* SiH3N(CH3)2 adsorbed on the Si-terminated Mo3Si(110) surface pre-covered by 5.9 I nm⁻², 1.35 nm² surface supercell: r2SCAN+rVV10//rev-vdW-DF2 (remark: the same calculation in rev-vdW-DF2 missed its lab check on clean surfaces) ΔE_ads (negative for stable adsorption) -0.41 eV
* F adatom on Si-precovered (13.7 per nm²), Si-terminated NbSi2(10-12), 1.53 nm² surface supercell: optB88-vdW//rev-vdW-DF2 (remark: the same calculation in rev-vdW-DF2 missed its lab check on clean surfaces; the surface itself rearranges; the layer has a lower arrangement that the search missed) ΔE_ads (negative for stable adsorption) -5.52 eV, adsorption energy difference from the bare surface (positive if weaker) -0.39 eV